| compound | space group | system | theory | remark | result |
|---|---|---|---|---|---|
| BaAl4 | I4/mmm, No. 139 | neutral barium vacancy defect (Vac_Ba), supercell of 45 atoms | PBEsol | - | near-Fermi-level density of states (DOS, window half-width ≈ 0.4 eV) 0.295 states/eV per atom |
| maldonite (Au2Bi) | - | neutral bismuth vacancy defect (Vac_Bi), supercell of 24 atoms | PBEsol | doubtful | near-Fermi-level density of states (DOS, window half-width ≈ 0.4 eV) 0.317 states/eV per atom |
| ZrMoS4 | P-6m2, No. 187 | substitutional arsenic impurity at the sulfur site (As_S) (next to 3 Zr), 25% As substitution | r2SCAN+rVV10 | - | near-Fermi-level density of states (DOS, window half-width ≈ 0.4 eV) 0.255 states/eV per atom |
| HfCoPt6 | P4/mmm, No. 123 | substitutional nickel impurity at the cobalt site (Ni_Co), 1 of 4 replaced | PBEsol | - | near-Fermi-level density of states (DOS, window half-width ≈ 0.4 eV) 1.039 states/eV per atom; spin polarisation of the electronic states near the Fermi level -2.90 %; total spin moment per cell 1.884 μ_B; largest local spin magnetic moment μ_spin 2.153 μ_B |
| Si3C | Pmn21, No. 31 | - | r²SCAN | - | near-Fermi-level density of states (DOS, window half-width ≈ 0.4 eV) 0.077 states/eV per atom |
| rutile-type ruthenium dioxide | - | neutral interstitial fluorine atom (F_i), supercell of 24 atoms | PBE | - | near-Fermi-level density of states (DOS, window half-width ≈ 0.4 eV) 0.637 states/eV per atom |
| Hf3Zr2N5 | R-3m | - | r²SCAN | - | near-Fermi-level density of states (DOS, window half-width ≈ 0.4 eV) 0.302 states/eV per atom |
| molybdenum ditelluride (MoTe2) | - | neutral tellurium vacancy defect (Vac_Te) (site 2 of 2) in a sheet, supercell of 36 atoms | r²SCAN | - | near-Fermi-level density of states (DOS, window half-width ≈ 0.4 eV) 0.265 states/eV per atom |
| BaSrCaReS6 | I-4 | - | PBE | doubtful: the average over energy may be far from the value at the Fermi level itself, and can even change the other way | near-Fermi-level density of states (DOS, window half-width ≈ 0.4 eV) 0.502 states/eV per atom |
| NbSi5C3Ge3 | P3m1, No. 156 | substitutional nitrogen impurity at the carbon site (N_C) (site 3 of 3), 16.7% N substitution | LDA | - | near-Fermi-level density of states (DOS, window half-width ≈ 0.4 eV) 0.307 states/eV per atom |
| C15 Laves phase TaV2 | - | - | r²SCAN | - | near-Fermi-level density of states (DOS, window half-width ≈ 0.4 eV) 0.991 states/eV per atom |
| W2AlGaB2 | C2 | Pb substituting for Al, 1 in 5 | r²SCAN | - | near-Fermi-level density of states (DOS, window half-width ≈ 0.4 eV) 0.216 states/eV per atom |
| HfTa2Ge4Si2 | P2 | - | LDA (VWN) | - | near-Fermi-level density of states (DOS, window half-width ≈ 0.4 eV) 0.260 states/eV per atom |
| hcp indium | - | - | r²SCAN | - | near-Fermi-level density of states (DOS, window half-width ≈ 0.4 eV) 0.455 states/eV per atom |
| orthorhombic PdS2 | Pbca | - | LDA | - | near-Fermi-level density of states (DOS, window half-width ≈ 0.4 eV) 0.224 states/eV per atom |
| SnSi2Ge3 | P3m1, No. 156 | neutral antisite germanium on the silicon sublattice (Ge_Si) (site 2 of 2), supercell of 24 atoms | optB88-vdW | - | near-Fermi-level density of states (DOS, window half-width ≈ 0.4 eV) 0.070 states/eV per atom |